DFT results

Compound & Space group & System & Functional & Remark & Result \\
\hline
InGa3P3Sb & Pm & - & r2SCAN meta-GGA & doubtful: the gap is so narrow that the bands may be inverted & hole conductivity effective mass (directional harmonic mean) 0.129 m_0 \\
ZnIn2SeS3 & Cm & - & HSE06 hybrid DFT & - & hole conductivity effective mass (directional harmonic mean) 0.469 m_0; ZnIn$_2$Se$_4$–ZnIn$_2$S$_4$ mixing energy (P$\bar{4}$2m endmembers as reference) 2.967 meV atom⁻¹ \\
MgCu2SiS2Se2 & Fmm2 & - & r2SCAN+SOC & - & hole conductivity effective mass (directional harmonic mean) 0.607 m_0 \\
Sr$_2$Ba$_2$SO$_3$ & I4/mmm & - & DFT (PBEsol) & doubtful & hole conductivity effective mass (directional harmonic mean) 0.956 m_0 \\
YLiPo$_2$ & R$\bar{3}$m & - & r2SCAN+SOC & - & hole conductivity effective mass (directional harmonic mean) 0.191 m_0 \\
Lu4S5O3 & Cm & - & SCAN+rVV10 & - & hole conductivity effective mass (directional harmonic mean) 1.095 m_0 \\
InAl4N4As & I-4 & - & TPSS & - & hole conductivity effective mass (directional harmonic mean) 1.903 m_0 \\
Sn$_2$VHfO$_8$ & Immm & - & vdW-DF2 & doubtful & hole conductivity effective mass (directional harmonic mean) 3.937 m_0 \\
CaFAt & P4/nmm & - & vdW-DF2 & - & hole conductivity effective mass (directional harmonic mean) 0.685 m_0 \\
Pb$_2$TeO$_5$ & C2/m & - & r2SCAN meta-GGA & - & hole conductivity effective mass (directional harmonic mean) 1.481 m_0; highest Γ-point phonon frequency of the simulation cell 784.6 cm⁻¹ \\
SrMg3SnN4 & Cm & - & WC & doubtful & hole conductivity effective mass (directional harmonic mean) 1.113 m_0 \\
RbBrF$_2$ & R$\bar{3}$m & - & r2SCAN meta-GGA & - & hole conductivity effective mass (directional harmonic mean) 2.880 m_0 \\
CuSO$_4$ & P2$_1$/m & nanosheet, 2 layers & HISS & not the ground state; doubtful & hole conductivity effective mass (directional harmonic mean) 2.245 m_0 \\
Sr2ScBiO6 & P21/c & - & r2SCAN meta-GGA & doubtful & hole conductivity effective mass (directional harmonic mean) 2.775 m_0 \\
Sc$_2$LuMg$_3$N$_3$O$_3$ & C2/m & - & r2SCAN meta-GGA & - & hole conductivity effective mass (directional harmonic mean) 0.319 m_0; G$_{Hill}$ 141.3 GPa; Young's modulus (Voigt–Reuss–Hill average) 336.5 GPa; MgScNO–MgLuNO mixing energy (P4/mmm endmembers as reference) 7.764 meV atom⁻¹; polycrystalline Poisson's ratio ν (Hill average) 0.191; aggregate compressional wave velocity V$_P$ 8.289 km/s \\
BaSrMn2F12 & R-3m & - & HSE06 hybrid DFT & doubtful & hole conductivity effective mass (directional harmonic mean) 3.148 m_0 \\